When USbBi (P4/nmm, no. 129) is calculated with PBEsol, the lattice parameter a is 4.353 angstrom and the lattice constant c is 8.639 angstrom.
When Rh2Pt4In3Sn5 (Pm) is calculated with r2SCAN (remark: doubtful: the k-mesh, or the interpolation on it, may be too coarse), the lattice parameter a is 7.281 angstrom and the b-axis lattice constant is 4.154 angstrom.
We ran r2SCAN on substitutional Mo on the Zr site in ordered Hf1.5Zr0.5N (P-3m1, no. 164) (1 out of 6) and found that its lattice parameter a is 6.449 angstrom, its lattice constant c is 5.163 angstrom, its mean dopant-site bond length (CN = 3) is 2.261 angstrom and its relative change in volume per atom is -1.401 %.
We ran r2SCAN on substitutional Sn on the In site in InAg2NaCl6 (R3, no. 146) (1 out of 4) and found that its lattice parameter a is 6.826 angstrom, its lattice constant c is 18.24 angstrom, its mean dopant-site bond length (CN = 6) is 2.632 angstrom and its relative change in volume per atom is 0.954 %.
When substitutional Pt on the Pd site in 1T-PdSe2 (1 out of 9) is calculated with r2SCAN+rVV10, the lattice parameter a is 3.747 angstrom, the lattice constant c is 4.942 angstrom, the mean dopant-site bond length (CN = 6) is 2.506 angstrom and the relative change in volume per atom is 0.474 %.
When substitutional Bi on the As site in Cu3AsTe4 (I-42m, no. 121) (1 out of 4) is calculated with r2SCAN, the lattice parameter a is 6.010 angstrom, the lattice constant c is 11.97 angstrom, the mean dopant-site bond length (CN = 4) is 2.927 angstrom and the relative change in volume per atom is 1.987 %.
We ran r2SCAN on substitutional Se on the Sn site in SnCaO3 (R-3, no. 148) (1 out of 6) and found that its lattice parameter a is 5.516 angstrom, its lattice constant c is 15.30 angstrom, its mean dopant-site bond length (CN = 6) is 2.130 angstrom and its relative change in volume per atom is 0.593 %.
We ran r2SCAN+D3(BJ) on Br substituting for Se (site 7 of 7) in HfZr4Se7Te3 (P3m1) (1 in 21) and found that its lattice parameter a is 3.826 angstrom, its lattice constant c is 32.05 angstrom, its mean dopant-site bond length (CN = 3) is 2.870 angstrom and its relative change in volume per atom is 0.134 %.
When substitutional Au on the Mn site in HMnNiO3 (Cmc21, no. 36) (1 out of 4) is calculated with HSE06, the lattice parameter a is 2.886 angstrom, the b-axis lattice constant is 14.70 angstrom, the lattice constant c is 5.340 angstrom, the mean dopant-site bond length (CN = 5) is 2.146 angstrom and the relative change in volume per atom is 2.822 %.
When Co3Ta2Si (P63/mmc, no. 194) is calculated with r2SCAN, the lattice parameter a is 4.803 angstrom, the lattice constant c is 7.501 angstrom, the density is 12.56 g/cm³, the ⟨dNN⟩ is 2.462 angstrom and the minimum distance between any two atoms is 2.345 angstrom.
We ran r2SCAN on substitutional Mn on the Cu site in CuPt2Mo4Nb (P-4m2, no. 115) (1 out of 4) and found that its lattice parameter a is 4.953 angstrom, its lattice constant c is 5.022 angstrom, its mean dopant-site bond length (CN = 14) is 2.875 angstrom and its relative change in volume per atom is 0.245 %.
We ran r2SCAN on substitutional Co on the Fe site in FeMgLiO3 (C2, no. 5) (1 out of 8) and found that its lattice parameter a is 5.029 angstrom, its b-axis lattice constant is 8.943 angstrom, its lattice constant c is 2.962 angstrom, its mean dopant-site bond length (CN = 6) is 2.036 angstrom and its relative change in volume per atom is -0.262 %.
When Ge substituting for Bi (site 2 of 2) in KNaBi2Ti4O12 (Amm2) (1 in 4) is calculated with r2SCAN, the lattice parameter a is 7.633 angstrom, the b-axis lattice constant is 7.640 angstrom, the mean dopant-site bond length (CN = 4) is 1.898 angstrom and the relative change in volume per atom is -0.476 %.
When substitutional Sb on the Sn site in SnAuLaCa (F-43m, no. 216) (1 out of 8) is calculated with r2SCAN, the lattice parameter a is 7.633 angstrom, the mean dopant-site bond length (CN = 8) is 3.299 angstrom and the relative change in volume per atom is -0.153 %.
When bandylite (H4CuBO4Cl) is calculated with r2SCAN, the lattice parameter a is 6.131 angstrom and the lattice constant c is 5.670 angstrom. Experimentally, it has a = 6.14, c = 5.55 Å (bandylite).
When SnBe2SiAs4 (I-4, no. 82) is calculated with HSE06, the lattice parameter a is 5.464 angstrom and the lattice constant c is 10.96 angstrom.